compound & space group & case & functional & result \\
\hline
klockmannite CuSe & - & - & r2SCAN meta-GGA & smallest eigenvalue of the plasma frequency tensor 1.45 eV; flat-surface absorptance averaged over the solar spectrum 60 % \\
tetragonal Li4H3 & P4/mmm, #123 & - & r2SCAN meta-GGA & smallest eigenvalue of the plasma frequency tensor 2.64 eV; flat-surface absorptance averaged over the solar spectrum 71 %; plasmonic FOM (−Re ε/Im ε) at 633 nm 0.00; power reflection coefficient at 633 nm 11 %; visible light transmittance of a film 10 nm thick 83 % \\
cubic KMoO3 & Pm-3m, #221 & wavelength: 633, thickness: 10 & DFT (PBEsol) & smallest eigenvalue of the plasma frequency tensor 5.12 eV; ratio of the two largest principal plasma energies (smaller/larger) 1; spectral width of the transparent region above the lowest plasmon frequency 1.01 eV; power reflection coefficient at 633 nm 67 %; plasmonic FOM (−Re ε/Im ε) at 633 nm 2.35; CIELAB lightness 40 \\
tetragonal BaRh2B2 & I4/mmm, #139 & wavelength: 633, thickness: 10 & DFT (PBEsol) & smallest eigenvalue of the plasma frequency tensor 2.56 eV; ratio of the two largest principal plasma energies (smaller/larger) 1; power reflection coefficient at 633 nm 39 %; plasmonic FOM (−Re ε/Im ε) at 633 nm 0.00; CIELAB lightness 69; CIELAB a* -2 \\
rhombohedral Li3MgPd2Si2 & R3m, #160 & wavelength: 633, thickness: 10 & DFT (PBEsol) & smallest eigenvalue of the plasma frequency tensor 6.83 eV; spectral width of the transparent region above the lowest plasmon frequency 0.00 eV; power reflection coefficient at 633 nm 84 %; plasmonic FOM (−Re ε/Im ε) at 633 nm 3.65; CIELAB lightness 80; CIELAB a* 15 \\
tetragonal PbLu2O2 & I4/mmm, #139 & - & r²SCAN+rVV10 & smallest eigenvalue of the plasma frequency tensor 0.56 eV; flat-surface absorptance averaged over the solar spectrum 42 %; plasmonic FOM (−Re ε/Im ε) at 633 nm 1.10; power reflection coefficient at 633 nm 67 %; visible light transmittance of a film 10 nm thick 94 %; difference in %R between polarizations (λ = 633 nm) 65 points \\
tetragonal Ca3Cd2 & P4/mbm, #127 & wavelength: 633, thickness: 10 & DFT (PBE) & smallest eigenvalue of the plasma frequency tensor 3.86 eV; power reflection coefficient at 633 nm 81 %; plasmonic FOM (−Re ε/Im ε) at 633 nm 2.28; CIELAB lightness 91; CIELAB a* -3; b* color value (+ yellow, − blue) 9 \\
NbMoS4 & P-6m2 & - & r2SCAN meta-GGA & smallest eigenvalue of the plasma frequency tensor 0.99 eV; flat-surface absorptance averaged over the solar spectrum 67 %; plasmonic FOM (−Re ε/Im ε) at 633 nm 0.00; power reflection coefficient at 633 nm 32 %; visible light transmittance of a film 10 nm thick 48 % \\
tetragonal Na2Ta2O5 & P4_2/mmc, #131 & - & r2SCAN meta-GGA & smallest eigenvalue of the plasma frequency tensor 2.62 eV; flat-surface absorptance averaged over the solar spectrum 52 %; plasmonic FOM (−Re ε/Im ε) at 633 nm 0.00; power reflection coefficient at 633 nm 46 %; visible light transmittance of a film 10 nm thick 94 %; difference in %R between polarizations (λ = 633 nm) 59 points \\
trigonal ScI2 & P-3m1, #164 & wavelength: 633, thickness: 10 & DFT (PBEsol) & smallest eigenvalue of the plasma frequency tensor 0.80 eV; spectral width of the transparent region above the lowest plasmon frequency 1.20 eV; power reflection coefficient at 633 nm 9 %; plasmonic FOM (−Re ε/Im ε) at 633 nm 0.00; CIELAB lightness 43; CIELAB a* 1 \\
Hg3SbF6 & P-3m1 & - & r²SCAN+rVV10 & smallest eigenvalue of the plasma frequency tensor 0.09 eV; flat-surface absorptance averaged over the solar spectrum 38 %; plasmonic FOM (−Re ε/Im ε) at 633 nm 6.04; power reflection coefficient at 633 nm 64 % \\
tetragonal SrPd2As2 & I4/mmm, #139 & wavelength: 633, thickness: 10 & DFT (PBEsol) & smallest eigenvalue of the plasma frequency tensor 4.37 eV; ratio of the two largest principal plasma energies (smaller/larger) 0.75; spectral width of the transparent region above the lowest plasmon frequency 0.00 eV; power reflection coefficient at 633 nm 51 %; plasmonic FOM (−Re ε/Im ε) at 633 nm 0.04; CIELAB lightness 75 \\